Computed values

r2SCAN run on Fe3Rh2 in #123 finished: magnetisation μ0M = 2.04 T, spin polarization at the Fermi level = -66 %; vs lab value: Fe0.6Rh0.4 (alloy): saturation moment per atom 2.26 μB (0 K)
HSE06 run on C16H12ClNOS in #2 finished: computed Eg (direct) = 3.80 eV, computed SOC-corrected band gap = 3.80 eV
r2SCAN run on La2RuP in #38 finished: E_form = -0.92 eV per atom
r2SCAN run on Ca2Pt5Cu2In in #127 finished: real part ε1 of the complex permittivity for 633 nm light = -4.2, absorptive part ε2 of the complex permittivity for 633 nm light = 19
r2SCAN run on Ag7Zn5Sn in #44 finished: worst-axis ρ0λ = 19.2 ×10⁻¹⁶ Ω m²
r2SCAN run on delafossite AgRhO2 finished: Bader volume averaged over Ag sites = 18.9 Å³, Bader volume averaged over Rh sites = 11.8 Å³, Bader volume averaged over O sites = 10.1 Å³
r2SCAN run on ordered Ti3In0.5Al0.5 in #187 finished: interband contribution to ε2 at 3 eV = 15, interband contribution to ε2 at 5 eV = 6.7
r²SCAN+U run on Li2Mn(CO3)(PO4) in #11 finished: number of electrons in occupied 3d states per Mn atom = 4.9, centre of gravity of the occupied Mn 3d states with respect to the top of the valence band = -3.80 eV, number of electrons in occupied 2p states per C atom = 1.4, centre of gravity of the occupied C 2p states with respect to the top of the valence band = -6.48 eV, number of electrons in occupied 3p states per P atom = 1.0, centre of gravity of the occupied P 3p states with respect to the top of the valence band = -6.14 eV
HSE06 run on Nd2(CN2)3 in #12 (remark: 4f levels left out) finished: computed Eg (direct) = 3.69 eV
r²SCAN+rVV10 run on RaSn2Cl6 in #12 finished: effective mass of electrons along the crystallographic b axis = 0.26 mₑ, electron effective mass me* at 3° from a = 1.0 mₑ, electron effective mass me* at 3° from the (001) normal = 12 mₑ
r²SCAN+rVV10 run on ordered Sr0.5Ca1.5PbTe3 in #12 finished: formation energy relative to the convex hull = 20 meV atom⁻¹, atomisation energy per atom = 3.93 eV per atom, density = 5.69 g/cm³, ΔEf with SOC = -1.406 eV per atom
r²SCAN shifted to the HSE06 gap run on Ag2Si2O5 in #60 finished: photon energy at which the direct absorption coefficient reaches 1 μm⁻¹ = 3.42 eV, computed energy difference ΔE (absorption onset minus band gap) = 0.55 eV, photon energy at which the direct absorption coefficient reaches 10 μm⁻¹ = 5.38 eV, coefficient of direct absorption for 589 nm light = 0.00 per μm, photovoltaic efficiency limit of a 0.5 μm film from direct optical transitions = 1.7 %
r2SCAN run on Hf3Zr2Al in Cmmm finished: elastic shear modulus = 48.0 GPa, Young's modulus E = 125 GPa, Poisson's ratio = 0.30, density = 9.65 g/cm³, bulk modulus −V(∂P/∂V) = 104 GPa, universal anisotropy index A^U = 0.70
r²SCAN+rVV10 run on KBaAsS4 in #11 finished: m*_DOS (electrons) = 1.4 mₑ, 300 K effective density of conduction-band states NC = 4.2e+19 cm⁻³, splitting between the lowest and second-lowest conduction bands = 0.29 eV, hole effective mass = 0.98 mₑ, mdh* = 3.1 mₑ, effective DOS Nv (T = 300 K) = 1.3e+20 cm⁻³
r2SCAN run on LaMgSn6 in #123, Mössbauer hyperfine parameters of 119Sn finished: mean isomer shift δ with respect to CaSnO3 or SnO2 = 2.56 mm/s
r2SCAN run on Ti2Ag in #139 finished: Bader partial charge averaged over Ag sites = -1.00 e
r2SCAN run on CrPd6Ag in P4/mmm finished: d ln μ/d ln V of the magnetic moment μ = 0.64, bulk modulus −V(∂P/∂V) = 164 GPa
r²SCAN with spin–orbit coupling run on Na2In2B2P4O16(OH)2 in P21/c finished: VB spin splitting = 0.00 meV, coefficient α of the SOC-induced valence-band spin splitting = 0.00 eV Å, spin splitting ΔCB = 0.00 meV, conduction-band spin-splitting coefficient α = 0.00 eV Å
r2SCAN run on ScV5Si5 in #12 finished: magnetic moment = 0.00 μ_B/atom
r2SCAN run on BaAgB3S6 in #9 finished: number of electrons in occupied 4d states per Ag atom = 9.9, centre of gravity of the occupied Ag 4d states with respect to the top of the valence band = -2.46 eV, number of electrons in occupied 5p states per Ba atom = 6.0, centre of gravity of the occupied Ba 5p states with respect to the top of the valence band = -12.40 eV, number of electrons in occupied 2p states per B atom = 2.3, number of electrons in occupied 3p states per S atom = 4.5
r2SCAN run on Pt7AuBi2Sb2 in #139 finished: energy width ΔE of the hyperbolic window = 0.00 eV, average interband ε₂ between 800 and 2500 nm = 49
r2SCAN run on V4GaSnC2 in #187 (remark: metallic, and in good metals electrons carry most of the heat) finished: B/G ratio = 1.56, longitudinal acoustic velocity = 6.67 km s⁻¹, shear sound velocity = 3.92 km s⁻¹, mean sound velocity vm = 4.34 km s⁻¹, ΘD = 556 K, theoretical minimum κL = 1.5 W/(m K)
r2SCAN run on Ag6SiO4(SO4) in #141 finished: incompressibility = 86 GPa
r²SCAN+rVV10 shifted to the HSE06 gap run on Ba2ZnP2 in #36 finished: computed energy difference ΔE (absorption onset minus band gap) = 0.79 eV, photon energy at which the direct absorption coefficient reaches 10 μm⁻¹ = 1.85 eV, coefficient of direct absorption for 589 nm light = 13 per μm, photovoltaic efficiency limit of a 0.5 μm film from direct optical transitions = 11.4 %
r2SCAN run on Li7PaO6 in #1 finished: volume per atom = 10.1 Å^3/atom
r²SCAN+rVV10 run on Rb2USe3S in #71 finished: Bader volume averaged over Rb sites = 29.6 Å³, Bader volume averaged over U sites = 18.1 Å³, Bader volume averaged over Se sites = 41.6 Å³, Bader volume averaged over S sites = 29.6 Å³
r²SCAN+rVV10 run on KPbAcCl6 in P42nm finished: Bader partial charge averaged over K sites = 0.86 e, Bader partial charge averaged over Pb sites = 1.37 e, Bader partial charge averaged over Ac sites = 2.28 e, Bader partial charge averaged over Cl sites = -0.75 e
r2SCAN run on Y5Rh2In4 in #55 finished: Bader volume averaged over Y sites = 17.0 Å³, Bader volume averaged over Rh sites = 26.3 Å³, Bader volume averaged over In sites = 31.7 Å³
r2SCAN run on ordered Hf0.5Zr0.5As in #187 finished: elastic constant C11 = 189 GPa, elastic constant C12 = 91.5 GPa, elastic constant C13 = 99.1 GPa, elastic constant C33 = 220 GPa, elastic constant C44 = 118 GPa
r²SCAN+rVV10 shifted to the HSE06 gap run on CsGdHgTe3 in #63 finished: computed energy difference ΔE (absorption onset minus band gap) = 0.16 eV, photon energy at which the direct absorption coefficient reaches 10 μm⁻¹ = 2.59 eV, coefficient of direct absorption for 589 nm light = 3.3 per μm, photovoltaic efficiency limit of a 0.5 μm film from direct optical transitions = 23.7 %
r²SCAN+rVV10 run on Bi4MgTe7 in #164 finished: number of electrons in occupied 6s states per Bi atom = 2.0, centre of gravity of the occupied Bi 6s states with respect to the top of the valence band = -10.90 eV, number of electrons in occupied 6p states per Bi atom = 2.6, number of electrons in occupied 5s states per Te atom = 1.9, centre of gravity of the occupied Te 5s states with respect to the top of the valence band = -10.80 eV, number of electrons in occupied 5p states per Te atom = 4.5
r2SCAN run on Ti2PdGe2 in #12 (remark: metallic, and in good metals electrons carry most of the heat) finished: B/G ratio = 2.87, longitudinal acoustic velocity = 5.47 km s⁻¹, shear sound velocity = 2.67 km s⁻¹, mean sound velocity vm = 3.00 km s⁻¹, ΘD = 354 K, theoretical minimum κL = 0.95 W/(m K)